Calculated properties

strontium copper ruthenium oxide Sr2CuRuO6 [P4/mbm]; r²SCAN; net moment: 0.00 μB/atom
Na2Sn3O7 [P-1]; r2SCAN+rVV10; net moment: 0.00 μB/atom
Fe4Co3Ru [R-3m]; r²SCAN; net moment: 2.33 μB/atom
CsCd2AsTe [P4/mmm]; r2SCAN+rVV10; net moment: 0.00 μB/atom
copper molybdenum telluride CuMo6Te8 [P-1]; r²SCAN; net moment: 0.00 μB/atom
alpha-lanthanum metaborate; HSE06; net moment: 0.00 μB/atom
Pd-Cu-Hg compound Pd2Cu3Hg2 [Cmcm]; r²SCAN; net moment: 0.00 μB/atom
Mn3FeTa2N6 [P21]; r²SCAN; net moment: 0.00 μB/atom
lanthanum palladium oxide La4PdO7 [C2/m]; HSE06; net moment: 0.00 μB/atom
vanadium dioxide fluoride (VO2F) [C2/c]; r2SCAN+U+rVV10; net moment: 0.00 μB/atom
titanium tantalum silicide TiTa2Si6 [C222]; r²SCAN; net moment: 0.00 μB/atom
calcium gallium silicide Ca5Ga19Si [I4]; r²SCAN; net moment: 0.00 μB/atom
Sr3TeSe2 [P-3m1]; r2SCAN+rVV10; net moment: 0.00 μB/atom
BaSr2SiO5 [I4/mcm]; r²SCAN; net moment: 0.00 μB/atom
lead tin telluride Pb3SnTe4 [Pm-3m]; r2SCAN+rVV10; net moment: 0.00 μB/atom
lanthanum manganese silicide La3MnSi5 [Fdd2]; r²SCAN; net moment: 0.41 μB/atom
Ba-Mg-Pt-Cu compound Ba2Mg14Pt8Cu21 [P-3m1]; r²SCAN; net moment: 0.00 μB/atom
lutetium hafnium nitride Lu2HfN3 [P-3m1]; r²SCAN; net moment: 0.00 μB/atom
Pt-Be compound Pt2Be [P4/mmm]; r²SCAN; net moment: 0.00 μB/atom
Ga2GeO5 [Pnnm]; r²SCAN; net moment: 0.00 μB/atom
Pd-Tl compound Pd7Tl [P4/mmm]; r²SCAN; net moment: 0.00 μB/atom
Cs(H2S)2(SeH) [Pmc21]; HSE06; net moment: 0.00 μB/atom
CuInTiS4 [Imma]; r²SCAN; net moment: 0.00 μB/atom
zirconium palladium gold carbide Zr33PdAu11C30 [P3]; r²SCAN; net moment: 0.00 μB/atom